Calculated properties

1. N4 Ta2 Th1 (Pmm2, no. 25): r²SCAN density 11.29 g/cm³, energy above competing phases 213 meV/atom, cohesive energy 7.26 eV/atom
2. Li3MgHg4 (Im-3m): r²SCAN density 9.43 g/cm³, energy above competing phases -2 meV/atom, cohesive energy 1.38 eV/atom, states at Fermi level 0.27 per eV per atom